DFT results

* ZrSSe [P-3m1], 2D sheet, thickness 1 layer: r²SCAN+rVV10 (remark: doubtful) electron affinity 5.6 eV
* HfZrSi$_2$O$_8$ [I-4m2], substitutional bismuth impurity at the silicon site (Bi$_{\mathrm{Si}}$) (site 1 of 2), substituted fraction x = 1/6: MACE-MPA-0 (machine-learned potential) substitution energy 8.6 eV
* ordered Ge$_{0.75}$Si$_{0.25}$ [Cm], neutral silicon vacancy (V$_{\mathrm{Si}}$) (site 3 of 3), 36-atom simulation cell, Si-rich chemical potentials: DFT (PBE) formation energy 2.6 eV
* SnSiC2 [R3m], (11-20) surface, 8.3 Å film: PET-OMat-S (machine-learned potential) surface energy 1.8 J/m²